Task: estimate the HSE06 result for Mg2BN2Cl (P6_3/mmc, No. 194) (temperature: 300).
Answer: lattice thermal conductivity along the c axis at 300 K (BTE, HSE06) 5.29 W/(m K)

Task: estimate the HSE06 result for Zr4TeO11 (P-1) (temperature: 300).
Answer: lattice thermal conductivity along the c axis at 300 K (BTE, HSE06) 3.01 W/(m K)